First-principles data

[r²SCAN] monoclinic ScAl₇N₈ [Cm], Si at an interstitial site, ordered alloy (remark: the guest may have taken a host atom's site; this charge state isn't settled): Bader charge of the Si atom in charge state +4 = 3.13 e, Bader charge of the Si atom in charge state +3 = 3.13 e